Si: silicon with 1 F and 1 Sn added, and 3 Si removed, in charge state −1, structure 0fb95c
functional: PBEsol
energy from the start: -1.44 eV

GaN: GaN with 3 F added and 1 Ga removed, in charge state +1, structure 3cb52f
functional: PBEsol
energy from the start: 0.37 eV

BN: monolayer hexagonal BN with 1 C, 1 N and 1 H added, structure 2cfa7b
functional: r2SCAN
energy from the start: -0.63 eV

HfO2: monoclinic HfO2 with 1 C and 2 N added, and 2 O removed, structure 1ce7e3
functional: PBEsol
energy from the start: -1.39 eV

WSe2: monolayer WSe2 with 2 O added and 1 Se removed, structure 992b25
functional: PBEsol
energy from the start: -0.34 eV

TiN: the TiN(001) surface with 1 C, 1 O and 2 H added, and 1 Ti removed, structure 44a53f
functional: r2SCAN
energy from the start: -0.92 eV

Ge: germanium with 2 O and 1 Si added, structure 54a214
functional: PBEsol
energy from the start: -0.72 eV

SiC: 4H-SiC with 2 Al and 1 C added, and 3 Si removed, in charge state −2, structure fa9a1e
functional: PBEsol
energy from the start: 0.01 eV

AlN: AlN with 2 C and 1 H added, structure 9d6d98
functional: r2SCAN
energy from the start: -4.71 eV

InSe: monolayer InSe with 2 O and 1 H added, and 1 In and 1 Se removed, structure 45695a
functional: PBEsol
energy from the start: -2.84 eV

SiO2: α-quartz with 2 C, 1 O and 2 H added, structure 94bde3
functional: PBEsol
energy from the start: 0.24 eV

Al2O3: the α-Al2O3(0001) surface with 1 C, 1 F, 1 O and 1 H added, structure 484248
functional: r2SCAN
energy from the start: -8.62 eV